{"compound": "CoIr", "space_group": "R-3m", "system": "(10-11) facet, 6.8-Å-thick slab", "method": "r2SCAN meta-GGA", "remark": "doubtful: this method may have relaxed the cell to another structure than the given one", "surface energy [J/m²]": 2.43}
{"compound": "WCs2O2F4", "space_group": "C2/m", "method": "r2SCAN meta-GGA", "lattice constant a [Å]": 11.07, "b [Å]": 6.216, "unit-cell parameter c [Å]": 5.007}
{"compound": "VHf2S4Te2", "space_group": "C2/m", "system": "free-standing 2D crystal, 2 layers thick", "method": "HSE06+D3(BJ)", "WF [eV]": 6.10}
{"compound": "SnTiS4", "space_group": "Imma", "system": "(1 1 0) facet, 10.0-Å-thick slab", "method": "HSE06 hybrid DFT", "ionization energy [eV]": 6.83}